Formula & Case & Method & Remark & Result \\
\hline
the reaction SiClI* → SiI* + Cl* on Si-terminated MnP-type RhSi(011) (axes b < a < c) & - & harmonic transition-state theory on rev-vdW-DF2 & this method missed its lab check on barriers & log10 of the rate constant of the forward reaction in s⁻¹ at 200 °C 8.8; log10 of the rate constant of the forward reaction in s⁻¹ at 300 °C 9.5; log10 of the rate constant of the forward reaction in s⁻¹ at 400 °C 10.0; log10(k$_{rev}$/s⁻¹) at 300 °C, per site at unit coverages 9.6 \\
reaction RuCp2* → Ru(cyclo[CCHCHCHCH])(Cp)* + H* on Ru(0001) & - & harmonic transition-state theory on r²SCAN+rVV10//rev-vdW-DF2 & the same calculation in rev-vdW-DF2 missed its lab check on barriers & log10 of the rate constant of the forward reaction in s⁻¹ at 200 °C 10.9; log10 of the rate constant of the forward reaction in s⁻¹ at 300 °C 11.2; log10 of the rate constant of the forward reaction in s⁻¹ at 400 °C 11.4; log10(k$_{rev}$/s⁻¹) at 300 °C, per site at unit coverages -11.7; base-10 logarithm of the reactive sticking coefficient at 300 °C 0.0 \\
the reaction SiH2Cl2* → SiH2Cl* + Cl* on Co/Si-terminated CoSi(100) precovered with 20.5 Co per nm² & 1.17 nm² cell & harmonic transition-state theory on optB88-vdW//rev-vdW-DF2 & the same calculation in rev-vdW-DF2 missed its lab check on clean surfaces' barriers; it may split as it lands; the saddle is mainly another motion than the bond's breaking; further bonds break past the saddle & log10 of the rate constant of the forward reaction in s⁻¹ at 200 °C 11.8; log10 of the rate constant of the forward reaction in s⁻¹ at 300 °C 11.9; log10 of the rate constant of the forward reaction in s⁻¹ at 400 °C 11.9 \\
ligand dissociation on N/Ti-terminated TiN(100) (*Ti(cyclo[CCHCHCHCHCH])(C$_{6}$H$_{6}$) → *Ti(C$_{6}$H$_{6}$) + *cyclo[CCHCHCHCHCH]) & - & harmonic transition-state theory on r²SCAN+rVV10//rev-vdW-DF2 & the same calculation in rev-vdW-DF2 missed its lab check on barriers & log10 of the rate constant of the forward reaction in s⁻¹ at 200 °C -1.1; log10 of the rate constant of the forward reaction in s⁻¹ at 300 °C 1.4; log10 of the rate constant of the forward reaction in s⁻¹ at 400 °C 3.1; log10(k$_{rev}$/s⁻¹) at 300 °C, per site at unit coverages 11.7 \\
the reaction Ir(CH2CHCH2)3* → Ir(CH2CHCH2)2* + CH2CHCH2* on Al/Ir-terminated IrAl(110) & - & harmonic transition-state theory on rev-vdW-DF2 & this method missed its lab check on barriers; only an estimate, as no saddle converged & log10 of the rate constant of the forward reaction in s⁻¹ at 200 °C 6.7; log10 of the rate constant of the forward reaction in s⁻¹ at 300 °C 8.0; log10 of the rate constant of the forward reaction in s⁻¹ at 400 °C 8.9; base-10 logarithm of the reactive sticking coefficient at 300 °C -4.1 \\
splitting of Rh(CH$_{2}$CHCH$_{2}$)$_{3}$* into co-products Rh(CH$_{2}$CHCH$_{2}$)$_{2}$* and CH$_{2}$CHCH$_{2}$* on the (211) face of rhodium & - & harmonic transition-state theory on RPBE//rev-vdW-DF2 & it probably has a faster way to split; DFT didn't follow the whole path & log10 of the rate constant of the forward reaction in s⁻¹ at 200 °C 8.9; log10 of the rate constant of the forward reaction in s⁻¹ at 300 °C 9.5; log10 of the rate constant of the forward reaction in s⁻¹ at 400 °C 9.9; log10(k$_{rev}$/s⁻¹) at 300 °C, per site at unit coverages -4.1; base-10 logarithm of the reactive sticking coefficient at 300 °C 0.0 \\
the reaction CH2NH2* → CH2* + NH2* on Si-terminated tetragonal MoSi2(112) & - & harmonic transition-state theory on rev-vdW-DF2 & this method missed its lab check on barriers & log10 of the rate constant of the forward reaction in s⁻¹ at 200 °C 3.0; log10 of the rate constant of the forward reaction in s⁻¹ at 300 °C 4.8; log10 of the rate constant of the forward reaction in s⁻¹ at 400 °C 6.0; log10(k$_{rev}$/s⁻¹) at 300 °C, per site at unit coverages -3.6 \\
the reaction CHNH2* → CHNH* + H* on Mo(321) & - & harmonic transition-state theory on rev-vdW-DF2 & this method missed its lab check on barriers & log10 of the rate constant of the forward reaction in s⁻¹ at 200 °C 6.4; log10 of the rate constant of the forward reaction in s⁻¹ at 300 °C 7.5; log10 of the rate constant of the forward reaction in s⁻¹ at 400 °C 8.3; log10(k$_{rev}$/s⁻¹) at 300 °C, per site at unit coverages -3.2 \\
Ni(CO)$_{2}$* fragmentation step giving Ni(CO)* + CO* on a NiSi(111) slab with an Ni/Si mixed termination & - & harmonic transition-state theory on RPBE//rev-vdW-DF2 & no saddle was found on the path & log10 of the rate constant of the forward reaction in s⁻¹ at 200 °C 10.1; log10 of the rate constant of the forward reaction in s⁻¹ at 300 °C 10.6; log10 of the rate constant of the forward reaction in s⁻¹ at 400 °C 11.0; log10(k$_{rev}$/s⁻¹) at 300 °C, per site at unit coverages 7.4 \\
the reaction MoO(NH2)Cl3* → MoO(HCl)(NH)Cl2* on Mo/N-terminated β-Mo2N(001) & - & harmonic transition-state theory on optB88-vdW//rev-vdW-DF2 & the same calculation in rev-vdW-DF2 missed its lab check on barriers; only an estimate, as no saddle converged & log10 of the rate constant of the forward reaction in s⁻¹ at 200 °C -1.1; log10 of the rate constant of the forward reaction in s⁻¹ at 300 °C 1.4; log10 of the rate constant of the forward reaction in s⁻¹ at 400 °C 3.2; log10 k$_{r}$ (s⁻¹) for the reverse reaction at 300 °C 11.0 \\
*Al(CH$_{3}$)F → *Al(CH$_{3}$) + *F on the Al/Ni-terminated NiAl(110) facet & - & harmonic transition-state theory on RPBE//rev-vdW-DF2 & - & log10 of the rate constant of the forward reaction in s⁻¹ at 200 °C 6.5; log10 of the rate constant of the forward reaction in s⁻¹ at 300 °C 7.6; log10 of the rate constant of the forward reaction in s⁻¹ at 400 °C 8.5; log10(k$_{rev}$/s⁻¹) at 300 °C, per site at unit coverages 12.8 \\
dissociation of adsorbed Al(N(CH$_{3}$)$_{2}$)2Cl into adsorbed Al(N(CH$_{3}$)$_{2}$)2 and Cl on Al-terminated Al$_{3}$Ti(110) & - & harmonic transition-state theory on r²SCAN+rVV10//rev-vdW-DF2 & the same calculation in rev-vdW-DF2 missed its lab check on barriers & log10 of the rate constant of the forward reaction in s⁻¹ at 200 °C 7.9; log10 of the rate constant of the forward reaction in s⁻¹ at 300 °C 8.8; log10 of the rate constant of the forward reaction in s⁻¹ at 400 °C 9.5; log10(k$_{rev}$/s⁻¹) at 300 °C, per site at unit coverages 11.0; base-10 logarithm of the reactive sticking coefficient at 300 °C 0.0 \\